Computed values

DFT-PBEsol gives Al4CO4 [Cmc2_1, #36] (-0.5% biaxial strain in the (001) plane) an energy relative to the unstrained cell of 0.465 meV/atom and a mean in-plane stress, positive in tension of -1.199 GPa.
DFT (r2SCAN) gives Cs2P2SO5 [Imm2, #44] (-2% biaxial strain in the (001) plane) an energy relative to the unstrained cell of 1.966 meV/atom and a mean in-plane stress, positive in tension of -0.668 GPa.
DFT (r2SCAN) predicts that InAl3Sb2P2 [P3m1, #156] (+1% uniaxial strain along [1-100]) has an energy relative to the unstrained cell of 0.779 meV/atom and a uniaxial stress, positive in tension of 0.956 GPa.
DFT-PBEsol predicts that SrCuO2 [Cmcm] (-3% biaxial strain in the (010) plane, other dimensions held) has an energy relative to the unstrained cell of 17.95 meV/atom and a mean in-plane stress, positive in tension of -7.371 GPa.
BEEF-vdW predicts that Ta3Nb3As3Sb2P [C2, #5] (-0.75% biaxial strain in the (001) plane) has an energy relative to the unstrained cell of 2.487 meV/atom and a mean in-plane stress, positive in tension of -2.742 GPa.
PET-OMat-S (machine-learned potential) gives wurtzite CdS (-0.5% uniaxial strain along [1-100]) an energy relative to the unstrained cell of 0.094 meV/atom and a uniaxial stress, positive in tension of -0.237 GPa.
DFT-PBEsol gives CsBe4P3 [P4/mmm, #123] (+2% uniaxial strain along [100]) an energy relative to the unstrained cell of 2.860 meV/atom and a uniaxial stress, positive in tension of 2.762 GPa.
Vashishta (force field) predicts that SiO2 [P6322] (+1.12% shear strain between [11-20] and [1-100]) has an energy relative to the unstrained cell of -1.542 meV/atom and a shear stress of 0.531 GPa.
r2SCAN+D3(BJ)-ATM gives Sr2HfO4 [Pbam, #55] (+1.5% biaxial strain in the (001) plane) an energy relative to the unstrained cell of 5.183 meV/atom and a mean in-plane stress, positive in tension of 3.682 GPa.
PET-MAD-S 1.6 (machine-learned potential) gives WAl5 [R32, #155] (+1.2% uniaxial strain along [1-100]) an energy relative to the unstrained cell of 1.124 meV/atom and a uniaxial stress, positive in tension of 1.927 GPa.
revTPSS gives TiRuFeGe [F-43m] (-1.5% uniaxial strain along [001]) an energy relative to the unstrained cell of 4.585 meV/atom and a uniaxial stress, positive in tension of -5.323 GPa.
OFR2 gives Ga2Al2PAs3 [Fmm2, #42] (+0.75% biaxial strain in the (001) plane) an energy relative to the unstrained cell of 0.977 meV/atom and a mean in-plane stress, positive in tension of 0.898 GPa.